First-principles data

Crystal; Case; Theory; Remark; ⁶⁷Zn QCC magnitude (C_Q), avg. of 4 sites where the metal is Zn [MHz]; Minimum magnitude of the ⁶⁷Zn quadrupolar coupling constant C_Q over 4 sites where that atom is Zn [MHz]; Highest absolute value of C_Q(⁶⁷Zn) across 4 Zn-occupied sites [MHz]; Variability (1 SD) in the magnitude of the ⁶⁷Zn QCC (C_Q) across 4 Zn-occupied sites [MHz]
reduced-density amorphous InGaZnO4 (ρ = 5.24 g cm⁻³); "metal with a share of the trapped electrons at interstitial H (charge -1; with two electrons trapped on metals)"; r²SCAN; "such values missed their lab check; a learned potential made the glass; some sites may ionize in a larger cell; most sites include a lasting rearrangement of the glass; most sites are probably less stable than at charge +1"; 23.6; 11.6; 41.4; 12.6